Computed values

Task: estimate the r2SCAN result for trigonal Ir2Zr3 (P-3m1).
Answer: formation energy from the elements -0.80 eV atom⁻¹

Task: estimate the r2SCAN result for monoclinic As4HfNiPd3Ti2 (Pm).
Answer: magnitude of CQ(Ni) 3.61 MHz and highest-frequency Ni NQR line 1.96 MHz